DFT results

Q: What does HSE12s give for the (10-10) surface of ScCoGe [P-62m] (22.0 Å film) (remark: doubtful: it includes the strain energy of another functional's geometry)?
A: The surface energy σ is 2.16 J m⁻².

Q: What does PBEsol give for a Nb_Zr center in Al3Zr2Hf2 [P6/mmm] (1 out of 12)?
A: The energy of substitution is 0.71 eV.